First-principles data

r2SCAN predicts that the (100) orthorhombic GdNiSi2 surface [Cmcm] has a surface energy of 1.64 J/m2. r2SCAN predicts that the (10-11) surface of AuSiP [R3m] (remark: may be polar) has a surface energy of 1.14 J/m2. r²SCAN+rVV10 gives the (100) tetragonal RbPb2F5 surface [I4/mcm] a surface energy of 0.28 J/m2. r2SCAN gives the (01-12) rhombohedral MnPt2Al4 surface [R-3m] a surface energy of 1.43 J/m2. r2SCAN gives the (201) orthorhombic LaNi4Si surface [Cmmm] (spin polarization neglected) a surface energy of 1.70 J/m2. r2SCAN predicts that the (102) tetragonal Cu3AsTe4 surface [I-42m] has a surface energy of 0.30 J/m2. r2SCAN gives the (10-10) surface of Y2MnIr3 [P63/mmc] a surface energy of 1.98 J/m2. r2SCAN gives the (10-11) hexagonal TaMoCo6 surface [P-6m2] a surface energy of 2.85 J/m2. r2SCAN gives the (100) surface of MgAl2Te4 [I-4] a surface energy of 0.45 J/m2. r2SCAN predicts that the (100) orthorhombic Zr2CuGe4 surface [Amm2] has a surface energy of 0.47 J/m2. r2SCAN gives the (131) monoclinic Sc2TiN3 surface [C2/m] a surface energy of 1.39 J/m2. r2SCAN gives the (112) surface of Pt5AgSi [P4/mmm] a surface energy of 1.53 J/m2.